Calculated properties

1. amorphous SiO2 surface with an OH density of 4.1 nm⁻², reaction [C2F3O2]* + Ru(tmm)(CO)3 → [C2F3O2]Ru(tmm)(CO)2* + CO (Ru(tmm)(CO)3 = tricarbonyl(trimethylenemethane)ruthenium) at a full inhibitor layer of CF3COOH (bound by CF3COOH + OH* → C2O2F3* + H2O; 3.4 per nm²), 1.45 nm² surface unit cell, gas-phase pressure of 10 Pa: transition-state theory on rev-vdW-DF2//r²SCAN+rVV10 (remark: not checked against measurements; an unconfirmed saddle; one patch of a glass that a learned potential made; the slab has a lower form; with estimated vibrations) kB T² d ln k/dT for the reaction from the adsorbed state at 250 °C 1.83 eV, decadic logarithm of the rate coefficient in s⁻¹ for reaction out of the adsorbed state at 250 °C -5.7, decadic logarithm of the reverse reaction rate constant, k in s⁻¹, at 250 °C 7.9, log10 of the reactive sticking probability at 250 °C -19.5
2. hydroxylated wurtzite ZnO(0001) with 5.6 bridging OH/nm², reaction O-H* + SiH2Cl2 → O-SiH2Cl* + HCl (first ligand exchange), surface supercell of 1.08 nm²: rev-vdW-DF2//r²SCAN+rVV10 (remark: not checked against measurements; the polar slab has an unscreened field) overall reaction energy at the best site found, separated reactants to separated products -0.64 eV
3. MgAl2O4 spinel (space group Fd-3m), Ge on the Al site: r²SCAN with HSE06 band edges (remark: such peaks were too low in GaN; this method missed its lab check on levels) emission peak energy for radiative hole capture in charge state -1 3.56 eV
4. reaction Ru(C6H6)(tmm)(g) + 2 CH3OH(g) → Ru(s) + 5 C2H4(g) + 2 CO(g), tmm: trimethylenemethane: ωB97M(2) with measured sublimation enthalpies (remark: the same calculation in ωB97M-V missed its lab check) enthalpy change of the reaction at 298 K 2.14 eV
5. process MoSCl3(g) + e⁻ → MoSCl2(g) + Cl⁺(g) + 2e⁻: PBE0-D3(BJ)//ωB97X-D3(BJ) (remark: not checked against measurements) thermochemical onset at 0 K 16.36 eV
6. Cu atom inserted into amorphous Cu50Zr50, optimized from starting points in the largest free-volume pockets, avg. over sites: r²SCAN (remark: not checked against measurements; a learned potential made the glass; other atoms move most in some hops) saddle-point solution energy of the lowest-barrier hop vs. bulk Cu 0.74 eV
7. nonpolar Pbcn phase of Hf0.5Zr0.5O2 with 12.5% cation-site Nb and 6.25% anion-site N substitution, fully relaxed, single Hf14Zr14Nb4O60N4 SQS: r²SCAN+rVV10 (remark: not checked against measurements) relative energy with respect to the ferroelectric Pca2_1 phase 71.7 meV per formula unit
8. In-doped wurtzite AlN with In on 8.33% of cation sites, (0001) growth plane, +1% biaxial strain, disorder represented by a single quasi-random Al44In4N48 supercell: PBEsol (remark: not checked against measurements) ε11^S (static, ⊥ c) 8.78, static relative permittivity εr along c at constant strain 10.35
9. adsorbate-free (111) surface of CoSi2 with Si/Co/Si as its top three atomic layers, C atom (bonded to 3 H and N; one of 4 alike) of intact adsorbed Hf(NEtMe)4, surface concentration Γ = 0.91 nm⁻²: r²SCAN on r²SCAN+rVV10 geometries ground-state Bader charge of C 0.30 e, Bader charge of C with the core hole (hole charge included) -0.83 e, Bader electron gain ΔN of the adsorbate in response to core ionization (overestimates the transferred charge) 0.53, spread of the C 1s initial-state shifts across like atoms (highest minus lowest) 0.09 eV
10. NH adsorbed on bare TiN(100), coverage 0.86 per nm², intact: rev-vdW-DF2 (remark: the same calculation in r2SCAN+rVV10 missed its lab check; the program warned about an electronic state; a bond of the surface opens) adsorption energy E_ads (negative = exothermic) -3.96 eV
11. Ge–H oxidation in Ge(SiH3)3–H (SiGe model cluster) by HO2⁻(aq), one-step oxidation pathway at c_etchant = 1 M, model with 3 additional explicit H₂O: LC-ωPBE-D3(BJ)/SMD//B3LYP-D4 (remark: this method missed its lab check; the change with temperature is unreliable; ωB97M-V's barriers for Ge and SiGe are far above those from measured etch rates) decadic logarithm of the Eyring–Polanyi rate per bond in s⁻¹ at 80 °C with etchant at 1 mol dm⁻³ -10.7
12. monoclinic ZrO2, Ru on the Zr site, spin state with total moment 1 μB for defect charge -3 and 0 μB for defect charge -4, metastable form of the defect at charge -4: HSE06 (remark: one charge is never the lowest (negative U); it has rearranged away from the named sites; the host also self-traps holes; such energies were too low in their lab check) photon energy of vertical emission on hole capture at charge -4, if radiative 4.09 eV
13. B4C (space group Cm), P on the C site, Wyckoff 2a site, 6-fold coordinated by B, mean neighbour distance 1.74 Å: HSE06 dNN(P–B) at q = +1 1.82 Å, off-center displacement of P (charge state +1) 0.13 Å, dNN(P–B) at q = -1 1.80 Å, off-center displacement of P (charge state -1) 0.52 Å
14. 2H-WS2, Ir on the W site: r²SCAN+rVV10 with HSE06 band edges (remark: spin-orbit coupling matters here, and is left out; less sure for a partly filled d or f shell) E(+1/0) - E_VBM 0.37 eV, E_CBM - E(+1/0) 1.21 eV, E(0/-1) - E_VBM 0.81 eV, E_CBM - E(0/-1) 0.77 eV
15. intermetallic ScAl (space group Pm-3m), one F atom captured by the Sc monovacancy, F coordination: 2 Al + 3 Sc, vacancy E_f included, F ref.: HF with H2 evolved, Sc ref.: pure element: r²SCAN (remark: not checked against measurements) energy of solution ΔE_sol (ZPE not included) 0.61 eV, dissolution energy including zero-point vibrational energy 0.54 eV
16. α-SnO, W interstitial: r²SCAN+rVV10 (remark: the spin is unsure; a lower state may be missing) no. of unpaired e⁻ (charge +1) 1, no. of unpaired e⁻ (charge 0) 0.0, W local moment for q = +1 (PAW sphere) 0.70 μ_B